Simulation summary

compound & symmetry & case & theory & result \\
\hline
Sr3LaBi3 & R3c & temperature: 300 & r2SCAN+rVV10 & maximum directional lattice thermal conductivity at 300 K from the Boltzmann transport equation with r2SCAN 1.46 W/(m K); isotope-pure κph at T = 300 K, averaged over directions (BTE, r2SCAN) 1.30 W/(m K); four-phonon contribution to the total scattering rate of heat-carrying phonons at 300 K (BTE, r2SCAN) 6.6 %; phonon mean free path at 50% cumulative lattice thermal conductivity at 300 K (BTE, r2SCAN) 22.3 nm; κ_lat along the a axis at 300 K from the phonon Boltzmann equation in r2SCAN 1.21 W/(m K); κL along b at 300 K (r2SCAN, phonon BTE) 1.21 W/(m K) \\
TiCo₄Be₃ & P4/mmm & - & PBEsol & bulk modulus B0 211 GPa \\